DFT results

At the DFT (r2SCAN) level, a (1 1 0) slab of Cu2In2SeS3 (C2) (Cu termination above S, from the bulk band edges) shows a VBM depth below vacuum of 5.14 eV.

According to DFT (r2SCAN), the oxygen vacancy adjacent to zirconium-site calcium in monoclinic ZrO2 (P21/c) (remark: the host may rearrange around Ca_Zr–v_O(+2); a lower state of Ca_Zr–v_O(+2) may be missing) has a (2+/0) CTL above the VBM of 0.19 eV.

At the hybrid DFT (HSE06) level, dysprosium-site zirconium in Sr2DyNbO6 (P21/c) (remark: further charges may be stable; 4f levels left out) shows a (+/0) CTL above the VBM of 4.53 eV and a (+/0) CTL below the CBM of 0.34 eV.

According to r²SCAN with HSE06 band edges, Si on As's site in ZnAs2 (P43212) (site 8b at 0.17 0.69 0.45) has an unpaired electron number in the q = 0 state of 1 and an unpaired electron number in the q = -1 state of 0.00.